First-principles data

Compound  System  Functional  Remark  Result
amorphous indium gallium zinc oxide with an atomic ratio of In:Ga:Zn = 2:3:1  O atom (neighbours Zn at 1.98 Å (which has 5 O), In at 2.14 Å (6 O), In at 2.22 Å (4 O), In at 2.35 Å (6 O); 3.53 Å from the defect) at an O vacancy (charge 0; the missing O was bonded to 1 In, 1 Ga and 1 Zn; nearest metals In at 1.8 Å, Ga at 2.0 Å, Zn at 2.2 Å, In at 3.3 Å and In at 3.5 Å), broadening width 1 eV, energies corrected to reproduce the experimental peak in ZnO  r2SCAN with a full core hole  not checked against measurements; a learned potential made the glass; includes a lasting rearrangement of the glass  O K-edge absorption cross section at the 1st of 2 peaks 1.18 Mb; X-ray absorption cross-section σ at the 2nd of 2 O K-edge peaks 0.67 Mb
amorphous In-Ga-Zn oxide (In:Ga:Zn = 1:2:1)  O atom (of a hydroxyl; neighbours Ga at 1.95 Å (which has 5 O), Zn at 1.97 Å (4 O); H at 0.990 Å; 0.99 Å from the defect) at interstitial H (charge +1; as a hydroxyl; nearest metals Zn at 2.2 Å, Zn at 2.6 Å, Ga at 2.7 Å, Ga at 2.8 Å and In at 2.9 Å), 1 eV broadening, energy scale calibrated to ZnO's measured peak  LAK with a full core hole on r2SCAN geometries  not checked against measurements; a learned potential made the glass  O K-edge absorption cross section at the 1st of 2 peaks 1.05 Mb; X-ray absorption cross-section σ at the 2nd of 2 O K-edge peaks 1.18 Mb
amorphous indium gallium zinc oxide with an atomic ratio of In:Ga:Zn = 3:2:1  O atom (neighbours Ga at 1.81 Å (which has 4 O), In at 2.10 Å (5 O), In at 2.18 Å (5 O), In at 2.61 Å (6 O)), sample 1, generated by quenching, no defect introduced, smeared by 1 eV, energy axis anchored to the peak position measured for ZnO  r2SCAN with a full core hole  not checked against measurements; a learned potential made the glass  O K-edge absorption cross section at the 1st of 4 peaks 1.22 Mb; X-ray absorption cross-section σ at the 2nd of 4 O K-edge peaks 0.75 Mb; σ_abs at the 3rd of 4 O K-edge peaks 0.60 Mb; photoabsorption cross-section σ at O K-edge peak 4 of 4 0.49 Mb
amorphous indium gallium zinc oxide with an atomic ratio of In:Ga:Zn = 1:1:4  O atom (neighbours Ga at 1.90 Å (which has 4 O), Zn at 2.03 Å (4 O), Zn at 2.14 Å (4 O), In at 2.17 Å (4 O)), sample 6, generated by quenching, no defect introduced, smeared by 1 eV, energy axis anchored to the peak position measured for ZnO  r2SCAN with half a core hole  not checked against measurements; a learned potential made the glass  O K-edge absorption cross section at the 1st of 4 peaks 1.33 Mb; X-ray absorption cross-section σ at the 2nd of 4 O K-edge peaks 1.21 Mb; σ_abs at the 3rd of 4 O K-edge peaks 0.50 Mb; photoabsorption cross-section σ at O K-edge peak 4 of 4 0.50 Mb
amorphous gallium zinc oxide with an atomic Ga:Zn ratio of 5:1  O atom (neighbours Ga at 1.81 Å (which has 4 O), Zn at 1.88 Å (3 O), Zn at 1.96 Å (4 O)), sample 6, generated by quenching, no defect introduced, smeared by 1 eV, energy axis anchored to the peak position measured for ZnO  r2SCAN with a full core hole  not checked against measurements; a learned potential made the glass  O K-edge absorption cross section at the 1st of 4 peaks 0.93 Mb; X-ray absorption cross-section σ at the 2nd of 4 O K-edge peaks 1.13 Mb; σ_abs at the 3rd of 4 O K-edge peaks 0.69 Mb; photoabsorption cross-section σ at O K-edge peak 4 of 4 0.38 Mb
amorphous gallium zinc oxide with an atomic Ga:Zn ratio of 1:2  O atom (of a hydroxyl; neighbours Ga at 1.89 Å (which has 4 O), Zn at 2.03 Å (4 O); H at 0.999 Å; 1.0 Å from the defect) at interstitial H (charge +1; as a hydroxyl; nearest metals Ga at 2.4 Å, Zn at 2.4 Å, Zn at 2.5 Å, Zn at 2.9 Å and Zn at 3.0 Å), broadening width 1 eV, energies corrected to reproduce the experimental peak in ZnO  r2SCAN with a full core hole  not checked against measurements; a learned potential made the glass; includes a lasting rearrangement of the glass  peak photoabsorption cross section in the single-peaked O K-edge spectrum 1.32 Mb
amorphous indium gallium oxide with an atomic In:Ga ratio of 1:2  O atom (neighbours Ga at 1.79 Å (which has 4 O), Ga at 1.89 Å (5 O), Ga at 2.00 Å (6 O)), sample 2, generated by quenching, no defect introduced, smeared by 1 eV, energy axis anchored to the peak position measured for ZnO  r2SCAN with half a core hole  not checked against measurements; a learned potential made the glass  O K-edge absorption cross section at the 1st of 4 peaks 1.34 Mb; X-ray absorption cross-section σ at the 2nd of 4 O K-edge peaks 1.03 Mb; σ_abs at the 3rd of 4 O K-edge peaks 0.95 Mb; photoabsorption cross-section σ at O K-edge peak 4 of 4 0.41 Mb
amorphous indium gallium zinc oxide with an atomic ratio of In:Ga:Zn = 2:1:2  O atom (of a hydroxyl; neighbours Zn at 2.07 Å (which has 4 O), In at 2.13 Å (6 O), In at 2.19 Å (5 O); H at 0.998 Å; 1.0 Å from the defect) at interstitial H (charge +1; as a hydroxyl; nearest metals Zn at 2.4 Å, Zn at 2.4 Å, In at 2.5 Å, In at 2.6 Å and Ga at 2.7 Å), broadening width 1 eV, energies corrected to reproduce the experimental peak in ZnO  r2SCAN with a full core hole  not checked against measurements; a learned potential made the glass  O K-edge absorption cross section at the 1st of 3 peaks 0.91 Mb; X-ray absorption cross-section σ at the 2nd of 3 O K-edge peaks 1.67 Mb; σ_abs at the 3rd of 3 O K-edge peaks 0.35 Mb
amorphous indium zinc oxide with an atomic In:Zn ratio of 1:2  O atom (neighbours In at 2.11 Å (which has 5 O), In at 2.14 Å (6 O), In at 2.14 Å (6 O), In at 2.27 Å (5 O)), sample 2, generated by quenching, no defect introduced, smeared by 1 eV, energy axis anchored to the peak position measured for ZnO  LAK with a full core hole on r2SCAN geometries  not checked against measurements; a learned potential made the glass  O K-edge absorption cross section at the 1st of 2 peaks 1.17 Mb; X-ray absorption cross-section σ at the 2nd of 2 O K-edge peaks 0.71 Mb
amorphous In2O3  O atom (neighbours In at 2.12 Å (which has 6 O), In at 2.14 Å (6 O), In at 2.16 Å (5 O)), sample 6, generated by quenching, no defect introduced, smeared by 1 eV, energy axis anchored to the peak position measured for ZnO  r2SCAN with a full core hole  not checked against measurements; a learned potential made the glass  O K-edge absorption cross section at the 1st of 2 peaks 1.04 Mb; X-ray absorption cross-section σ at the 2nd of 2 O K-edge peaks 0.84 Mb
amorphous indium gallium zinc oxide with an atomic ratio of In:Ga:Zn = 5:1:6  O atom (neighbours In at 2.03 Å (which has 5 O), In at 2.05 Å (5 O), In at 2.24 Å (6 O)), sample 6, generated by quenching, no defect introduced, smeared by 1 eV, energy axis anchored to the peak position measured for ZnO  r2SCAN with half a core hole  not checked against measurements; a learned potential made the glass  O K-edge absorption cross section at the 1st of 4 peaks 0.95 Mb; X-ray absorption cross-section σ at the 2nd of 4 O K-edge peaks 0.88 Mb; σ_abs at the 3rd of 4 O K-edge peaks 1.02 Mb; photoabsorption cross-section σ at O K-edge peak 4 of 4 0.44 Mb
amorphous indium gallium zinc oxide with an atomic ratio of In:Ga:Zn = 2:1:1  O atom (neighbours In at 2.08 Å (which has 5 O), In at 2.10 Å (4 O), In at 2.27 Å (4 O), In at 2.30 Å (5 O); 2.69 Å from the defect) at an O vacancy (charge 0; the missing O was bonded to 3 In and 1 Zn; nearest metals Zn at 1.5 Å, In at 2.1 Å, In at 2.1 Å, In at 2.6 Å and In at 3.5 Å), broadening width 1 eV, energies corrected to reproduce the experimental peak in ZnO  r2SCAN with half a core hole  not checked against measurements; a learned potential made the glass; it may ionize in a larger cell  O K-edge absorption cross section at the 1st of 3 peaks 0.99 Mb; X-ray absorption cross-section σ at the 2nd of 3 O K-edge peaks 0.90 Mb; σ_abs at the 3rd of 3 O K-edge peaks 0.45 Mb